monoclinic scandium oxyfluoride in P21/c, #14 by r2SCANh → magnetic moment 0.00 Bohr magnetons per atom
GaO6SbSr2 in P21/m, #11 by r2SCAN → magnetic moment 0.00 Bohr magnetons per atom
K2Li4Te3 in Pnma by r2SCAN → electronic part of the relative permittivity at the r²SCAN level 4.27
Au2LiSn2Ti in I-42d, #122 by r2SCAN → maximum local magnetic moment 0.23 μB, magnetization 0.03 T, Fermi-level spin polarization magnitude 13 %, energy advantage of parallel spin alignment over the best alternative arrangement 2 meV per magnetic atom
K6Mn7Sb3O18 in P1 by r2SCAN+U → maximum local magnetic moment 4.20 μB, magnetization 0.10 T, energy advantage of parallel spin alignment over the best alternative arrangement -17 meV per magnetic atom
B2BaIr2 in Fddd, #70 by PBE → density 11.10 g/cm^3, cohesive energy Ec 6.32 eV/atom, DOS at EF 0.24 per eV per atom
K3CuC4 in R-3m by QSGW → calculated band gap Eg 6.16 eV
Cu3S2Tl in P-3m1, #164 by HSEsol → average volume per atom 22.8 A^3/atom
BaFeSi in P21/m by r2SCAN → heat of formation -0.24 eV/atom
NaNi2O6Sc in P21/m, #11 by PBE → average volume per atom 9.5 A^3/atom
CsAs2F7 in C2/m by HSE06 → calculated band gap Eg 6.08 eV
indium hydroxide in R3c, #161 by r2SCAN → calculated band gap Eg 3.57 eV; vs experimental value: In(OH)3 (Im-3): band gap = 5.15 eV
CuRbS4Y2 in Cmcm, #63 by r2SCAN+rVV10 → G-modulus 36 GPa, Young modulus 90 GPa
Ho9Tl7 in I-42m, #121 by PBE (remark: 4f moments left out) → magnetic moment 0.00 Bohr magnetons per atom
SbAs2S3I3 in P21 by r2SCAN+D4 → heat of formation -0.23 eV/atom
AuF3Zn in Pm-3m, #221 by PBE → heat of formation -1.35 eV/atom